crystal, symmetry, system, theory, remark, result
"Ru (0001), bare", -, "reaction HexSH → C6H13S* + H* (by S-H scission; HexSH = hexanethiol), 10 Pa gas pressure, 1.01 nm² cell", transition-state theory on optB88-vdW//r²SCAN+rVV10, r2SCAN+rVV10 missed its lab check on sticking probabilities; a lower path may exist; with estimated vibrations, "lg(r_net / s⁻¹) per site, competing pathways excluded, T = 150 °C 4.4; lg(r_net / s⁻¹) per site, competing pathways excluded, T = 250 °C 4.3; lg(r_net / s⁻¹) per site, competing pathways excluded, T = 350 °C 4.3; lg(r_net / s⁻¹) per site, competing pathways excluded, T = 450 °C 4.3"
dissociative electron capture by gaseous SiFI to give SiF⁻ and atomic iodine, -, -, PBE0-D3(BJ)//ωB97X-D3(BJ), not checked against measurements, thermodynamic energy threshold E_thr at 0 K 2.17 eV
the gas-phase dissociation WOBr2⁻ → WBr2 + O⁻, -, -, ωB97M-V//ωB97X-D3(BJ), not checked against measurements, dissociation energy D_0 8.17 eV
(0001) surface of β-Si3N4 with NH2 and NH coverages of 6.0 and 6.0 nm⁻², -, "Si atom (in ClH7HfN3Si; bonded to 2 H, 2 N and Cl) of the adsorbed product of the step Hf-N-H* + SiH2Cl2 → Hf-N-SiH2Cl* + HCl (earlier: HfCl4 binds at N-H and loses Cl as HCl, then NH3 replaces the grafted group's Cl with NH2, releasing HCl (three times)), at a coverage of 0.67/nm²", PBEsol ΔSCF on r²SCAN+rVV10 geometries, "its lab check passed, but had no case like this; the product may have lower forms", Si 2p3/2 core-electron binding energy (CEBE) from the adsorbate-free substrate's vacuum level on a scale anchored to one measured line 103.98 eV; binding energy offset of the silicon 2p3/2 photoemission peak from the substrate's own peak -0.57 eV
gaseous GaOI, -, name: iodooxogallium, ωB97M-V//ωB97X-D3(BJ), -, Ga 4s character of the excess-electron orbital in the relaxed anion 33 %; O 2p character of the excess-electron orbital in the relaxed anion 26 %; I 5p character of the excess-electron orbital in the relaxed anion 22 %; Ga 4p character of the excess-electron orbital in the relaxed anion 13 %; excess-electron orbital weight outside the occupied free-atom shells (relaxed anion) 7 %; RMS radius of the excess-electron orbital in the relaxed anion 2.2 angstrom
SiON wet-etch step in which HF cleaves the Si-N bond of the model cluster Si(NHSiH3)(OSiH3)(OH)-NHSiH3 in water, -, "3 added explicit waters, c(etchant) = 1 mol/L, along the associative path", ωB97M-V/C-PCM//B3LYP-D4, this method missed its lab check; ωB97M-V's Si-N barriers are far below those from measured etch rates, "free energy of activation ΔG_act (25 °C, max. rise from reactants or any prior minimum) 56.3 kJ/mol; per-bond log10 TST rate (rate in s⁻¹) for 1 M etchant at T = 25 °C 2.9"
isolated slab with 4 metal-atom layers built from bulk P21/c HfO2 in the (011) orientation, -, clean slab, r²SCAN+rVV10, not checked against measurements, mean cation–O bond length for 2-coordinate O at the surface 1.96 angstrom; average q_Bader of surface O bound to 2 cations -1.21 e; mean cation–O bond length for 3-coordinate O at the surface 2.11 angstrom; average q_Bader of surface O bound to 3 cations -1.32 e
pseudomorphic Ir on Pt(110), -, -, r²SCAN+rVV10, this method missed its lab check on wetting; the program warned about an electronic state; the slab's magnetism may be an artefact, "formation energy per atom of monolayer 1 relative to the unstrained bulk metal (negative = wetting) 0.73 eV; ΔE_f (ML 2) per atom vs. unstrained bulk metal 0.03 eV; ΔE_f (ML 3) per atom vs. unstrained bulk metal 0.14 eV; excess surface energy of the monolayer-covered substrate over the bare substrate, bulk-metal reference 1.07 J/m^2; −E_ads per atom for the first monolayer, relative to free atoms (positive = bound) 6.85 eV; energy per film atom to move the first monolayer from on top of the substrate to just below its top layer -0.40 eV"
O vacancy decorated with NH near the interface of amorphous Al2O3 on amorphous In3GaZn2O8, -, 0.4 angstroms inside the In3GaZn2O8 (amorphous) from interface 1, TASK, one site in one model; shallow levels aren't counted; includes a wider rearrangement of the stack, thermodynamically stable charge state with E_F at the valence band maximum of amorphous In3GaZn2O8 3 e; stable charge state with the Fermi level at the conduction band minimum of a-In3GaZn2O8 0.00 e
the gas-phase ion-pair formation e⁻ + SiF4(py) → SiF4⁻ + pyridine⁺ + e⁻, -, py: pyridine, r²SCAN-D4//ωB97X-D3(BJ), not checked against measurements, thermodynamic energy threshold E_thr at 0 K 9.46 eV
zinc blende Al0.67Sc0.33N with Mg on 8.33% of the cation sites and Ti on 8.33% of the cation sites, -, "stress-free, one quasi-random Al24Sc16Ti4Mg4N48 cell", r²SCAN+rVV10, not checked against measurements, a-axis lattice parameter 4.577 angstrom
amorphous indium gallium zinc oxide with an atomic ratio of In:Ga:Zn = 1:2:1, -, "Ga atom (neighbours O at 1.86, 1.87, 1.87 and 1.88 Å; nearest metal Ga at 2.88 Å; 2.31 Å from the defect) at an O vacancy (charge +2; the missing O was bonded to 2 Ga and 1 Zn; nearest metals Zn at 2.2 Å, Ga at 2.3 Å, Ga at 2.3 Å, Ga at 3.0 Å and Ga at 3.2 Å)", HSE06 ΔSCF on r²SCAN geometries, "not checked against measurements; a learned potential made the glass; without the cell's charged background, about 0.2 eV higher per unit of positive charge", XPS chemical shift ΔE_b of the Ga 2p level relative to its mean in the defect-free film 0.61 eV
WSi2, I4/mmm, Ge on W's site, RPBE + defect scattering theory, "not checked against measurements; only the initial slope, as a whole at.% may add far less; may not be converged with the cell's size", orientationally averaged specific residual resistivity (dilute limit) 108 μΩ cm per at.%
H at an interstitial site in amorphous In-Ga-Zn oxide (In:Ga:Zn = 1:3:2 at. ratio), -, "Δμ = 0 relative to ½H2, E_F = CBM, sample 5 with 168 atoms", HISS, a learned potential made the glass; not checked against measurements, "minimum formation energy among the sites for charge +1 -0.45 eV; most-stable-site formation energy (charge -1, only hydridic H counted at -1) 0.26 eV"
"Al-terminated L12 Al3Sc(100) with a flat, clean surface", -, 134 Å² surface cell, DFT (r2SCAN), not checked against measurements, fraction of reflected electrons with conserved in-plane wavevector 1; fraction of electrons reflected into a different band 0.04
2H-WS2, -, Pb on the W site (PbW), r²SCAN+rVV10, -, "net atomic charge of Pb from Bader analysis, defect charge state -1 1.20 e; net atomic charge of Pb from Bader analysis, defect charge state -2 1.19 e"
formation of Si(CH3)2(NH2)(OP(O)(OH)2) and SiH3(NH2) from Si(CH3)2(NH2)(NHSiH3) and H3PO4 in water, -, "1 M in pure H2O, no dissociation, no explicit solvent waters", ωB97M-V/SMD//B3LYP-D4, checked against only a few measurements, reaction free energy at 25 °C -75.4 kJ/mol; electronic reaction energy -90.4 kJ/mol
substitutional W at the Al site of the Σ5 (310)[001] symmetric tilt grain boundary in CsCl-type IrAl, -, solute concentration at the boundary of 1 atom/0.85 nm², RPBE, not checked against measurements, "E_seg,min (from a substitutional site in bulk IrAl, negative if bound) -2.04 eV"
"NH2/H-terminated Si(100)-(2×1) (one of each per dimer, all NH2 on the same side of the dimer row)", -, "surface N atom (bonded to H and Si, and to Hf of the adsorbate; level with the adsorbate-free surface's top heavy atom) beside the adsorbed product of the step N-H* + Hf(NEtMe)4 → N-Hf(NEtMe)3* + HNEtMe, at a coverage of 0.85/nm²", HSE06 ΔSCF on r²SCAN+rVV10 geometries, "its lab check passed, but had no case like this; the product may have lower forms", N 1s core-electron binding energy (CEBE) from the adsorbate-free substrate's vacuum level on a scale anchored to one measured line 400.88 eV
surface reaction CH3O_ads → CH3_ads + O_ads on single-crystal Co(0001), -, -, harmonic transition-state theory on r²SCAN+rVV10//rev-vdW-DF2, the same calculation in rev-vdW-DF2 missed its lab check on barriers, log₁₀ of the forward rate constant k_f (s⁻¹) at 200 °C -2.7; log₁₀ of the forward rate constant k_f (s⁻¹) at 300 °C 0.0; log₁₀ of the forward rate constant k_f (s⁻¹) at 400 °C 2.0; base-10 logarithm of the per-site reverse rate constant in s⁻¹ at 300 °C and unit coverages -3.9
amorphous SiO2 with 4.1 OH per nm², -, "etch step (*O)3SiF + HCl(g) + H2O(g) → (*O)2SiClF + *OH + H2O(g) (HCl breaking the Si-O back bond, with H2O as the proton's relay), at the Si that starts bonded to F at 1.58, O at 1.60, O at 1.61 and O at 1.63 Å, whose 1.63 Å bond breaks, 1.45 nm² cell", HSE06-D3(BJ)//r²SCAN+rVV10 with a ωB97M-V cluster correction, "r2SCAN+rVV10 missed its lab check on barriers; a lower path may exist; one patch of a glass that a learned potential made; one site of one small amorphous model; the reference surface relaxed to a lower form; the surface is metastable, as it has a lower form", "E(TS) − E(adsorbed reactants) 1.03 eV; transition-state energy relative to the separated reactants 0.18 eV; backward barrier from the surface-bound products 1.59 eV; maximum energy increase from any state to any later state along the reaction path, counting desorption 1.09 eV"
gas-phase reaction Si(OiPr)4 + H2S → Si(OiPr)3(SH) + iPrOH, -, -, PBE0-D3(BJ), not checked against measurements; the barrier from the reactants' complex may be much higher, "enthalpy of activation at 298 K (one step, relative to separated reactants) 109.0 kJ/mol; Eyring activation entropy of one step at 298 K and 1 bar, with separated reactants as reference -171 J/(mol K)"
gas-phase dissociation Mo(NtBu)Br⁺ → MoBr + NtBu⁺ (rearranged), -, -, ωB97M-V//ωB97X-D3(BJ), not checked against measurements, dissociation energy D_0 3.18 eV
amorphous In-Ga-O with In:Ga = 1:1, -, "O atom (bonded to 2 In and 1 Ga; 3.95 Å from the defect) at an O vacancy holding one H (charge +1; as H on metal; the missing O was bonded to 4 In; nearest metals In at 2.2 Å, In at 2.3 Å, In at 2.4 Å, In at 2.5 Å and In at 3.7 Å)", DFT (r2SCAN), such values missed their lab check; a learned potential made the glass, electric quadrupole coupling constant C_Q of the O-17 nucleus 5.52 MHz; asymmetry parameter η of the electric field gradient tensor 0.46